We ran DFT (r2SCAN) on ordered Ge₀.₂₅Si₀.₇₅O₂ (P3₂21, #154) and found that its lattice thermal conductivity along a at 300 K by the Boltzmann equation in r2SCAN is 3.08 W/(m K), its lattice thermal conductivity along b at 300 K by the Boltzmann equation in r2SCAN is 3.08 W/(m K), its lattice thermal conductivity along c at 300 K by the Boltzmann equation in r2SCAN is 6.92 W/(m K), its free path beyond which half of the heat is carried at 300 K by the Boltzmann equation in r2SCAN is 39.8 nm, its mean lattice thermal conductivity with one isotope of each element at 300 K by the Boltzmann equation in r2SCAN is 4.43 W/(m K) and its share of the heat-carrying phonons' scattering that is by four-phonon collisions at 300 K by the Boltzmann equation in r2SCAN is 31.0 %.

When TiGeO₄ (Cmmm, #65) is calculated with DFT (r2SCAN), the lattice thermal conductivity along a at 300 K by the Boltzmann equation in r2SCAN is 12.69 W/(m K), the lattice thermal conductivity along b at 300 K by the Boltzmann equation in r2SCAN is 16.23 W/(m K), the lattice thermal conductivity along c at 300 K by the Boltzmann equation in r2SCAN is 27.62 W/(m K), the free path beyond which half of the heat is carried at 300 K by the Boltzmann equation in r2SCAN is 22.9 nm, the mean lattice thermal conductivity with one isotope of each element at 300 K by the Boltzmann equation in r2SCAN is 19.15 W/(m K) and the share of the heat-carrying phonons' scattering that is by four-phonon collisions at 300 K by the Boltzmann equation in r2SCAN is 6.8 %.